DFT results

monoclinic Ga2O3, arsenic atom occupying a gallium lattice site, Ga site, CN = 6 (O), d_avg = 2.00 Å, M = 1 μB (q = +1), 0 μB (q = 0), metastable at q = +1
functional: HISS
remark: one charge is never the lowest (negative U)
mass-weighted displacement ΔQ between the charge states (+1/0): 3.13 amu^½ Å
largest displacement of an atom between the charge states (+1/0): 0.29 Å

cubic Y2O3 (Ia-3), Fe on Y's site, on the Y site with 6 O neighbours at a mean 2.28 Å, net spin 4 μB at charge +1 and 5 μB at charge 0
functional: HISS
mass-weighted displacement ΔQ between the charge states (+1/0): 2.47 amu^½ Å
largest displacement of an atom between the charge states (+1/0): 0.21 Å

zinc-blende SiGe (F-43m), Sb on Si's site next to a vacancy of Si, an ordered alloy, net spin 0 μB at charge +1 and 1 μB at charge 0
functional: HSE
remark: the same atoms are lower as another defect; the spin is unsure
mass-weighted displacement ΔQ between the charge states (+1/0): 2.68 amu^½ Å
largest displacement of an atom between the charge states (+1/0): 0.14 Å

wurtzite AlN (P6_3mc, No. 186), vanadium atom occupying an aluminum lattice site, spin magnetic moments of 2 and 3 μB in charge states 0 and -1, respectively
functional: DD-r2SCAN
mass-weighted displacement ΔQ between the charge states (0/-1): 0.95 amu^½ Å
largest displacement of an atom between the charge states (0/-1): 0.11 Å

quartz-type GeO2, magnesium atom occupying a germanium lattice site, total magnetic moment 0 μB for q = 0 and 1 μB for q = -1, metastable configuration at q = 0
functional: r²SCAN
remark: it has rearranged away from the named sites
mass-weighted displacement ΔQ between the charge states (0/-1): 10.28 amu^½ Å
largest displacement of an atom between the charge states (0/-1): 0.97 Å

hexagonal La2O3, fluorine atom occupying an oxygen lattice site, 6-fold La-coordinated O site, mean distance 2.73 Å, total magnetic moment 0 μB for q = +1 and 1 μB for q = 0
functional: DD-r2SCAN
mass-weighted displacement ΔQ between the charge states (+1/0): 2.67 amu^½ Å
largest displacement of an atom between the charge states (+1/0): 0.10 Å

monoclinic HfO2 (P21/c), Sc on Hf's site next to a vacancy of O, on the O site with 4 Hf neighbours at a mean 2.20 Å, net spin 0 μB at charge -1 and 1 μB at charge -2
functional: HISS
remark: the pair isn't bound at some charges
mass-weighted displacement ΔQ between the charge states (-1/-2): 2.19 amu^½ Å
largest displacement of an atom between the charge states (-1/-2): 0.09 Å

ordered Hf0.5Zr0.5O2 (Pc, No. 7), strontium atom occupying a hafnium lattice site, spin magnetic moments of 0 and 1 μB in charge states 0 and -1, respectively
functional: DD-r2SCAN
remark: one charge is never the lowest (negative U)
mass-weighted displacement ΔQ between the charge states (0/-1): 6.56 amu^½ Å
largest displacement of an atom between the charge states (0/-1): 0.44 Å

wurtzite OZn (P6_3mc, No. 186), molybdenum atom occupying a zinc lattice site, spin magnetic moments of 1 and 2 μB in charge states +3 and +2, respectively
functional: HSE
mass-weighted displacement ΔQ between the charge states (+3/+2): 2.66 amu^½ Å
largest displacement of an atom between the charge states (+3/+2): 0.19 Å

diamond cubic Si (Fd-3m, No. 227), substitutional tellurium atom next to a substitutional bismuth atom, spin magnetic moments of 0 and 1 μB in charge states +1 and 0, respectively
functional: DD-r2SCAN
remark: it has rearranged away from the named sites
mass-weighted displacement ΔQ between the charge states (+1/0): 0.80 amu^½ Å
largest displacement of an atom between the charge states (+1/0): 0.05 Å

C (Fd-3m), Mg on C's site, net spin 2 μB at charge 0 and 1 μB at charge -1
functional: HISS
mass-weighted displacement ΔQ between the charge states (0/-1): 0.48 amu^½ Å
largest displacement of an atom between the charge states (0/-1): 0.08 Å

GaInO4Zn (P2/m, No. 10), nitrogen atom occupying an oxygen lattice site next to a lithium atom occupying a zinc lattice site, cation-ordered cell, O site with 2 Ga + 2 Zn neighbours and average bond length 2.03 Å, M = 1 μB at charge +1, M = 0 μB at charge 0
functional: r²SCAN
remark: one charge is never the lowest (negative U); the spin is unsure
mass-weighted displacement ΔQ between the charge states (+1/0): 3.09 amu^½ Å
largest displacement of an atom between the charge states (+1/0): 0.15 Å

O4SiZr (I4_1/amd, No. 141), hydrogen interstitial, spin magnetic moments of 0 and 1 μB in charge states +1 and 0, respectively
functional: HSE
remark: one charge is never the lowest (negative U)
mass-weighted displacement ΔQ between the charge states (+1/0): 1.37 amu^½ Å
largest displacement of an atom between the charge states (+1/0): 0.10 Å

zinc-blende CdTe (F-43m), Ta on Cd's site, net spin 1 μB at charge +2 and 2 μB at charge +1
functional: HSE
mass-weighted displacement ΔQ between the charge states (+2/+1): 3.02 amu^½ Å
largest displacement of an atom between the charge states (+2/+1): 0.08 Å

3C-CSi (F-43m, No. 216), platinum atom occupying a silicon lattice site, spin magnetic moments of 2 and 3 μB in charge states 0 and -1, respectively
functional: HISS
remark: the spin is unsure
mass-weighted displacement ΔQ between the charge states (0/-1): 0.77 amu^½ Å
largest displacement of an atom between the charge states (0/-1): 0.06 Å

diamond-cubic Ge, oxygen interstitial next to a single vacancy, spin magnetic moments of 1 and 0 μB in charge states -1 and -2, respectively
functional: DD-r2SCAN
mass-weighted displacement ΔQ between the charge states (-1/-2): 2.56 amu^½ Å
largest displacement of an atom between the charge states (-1/-2): 0.14 Å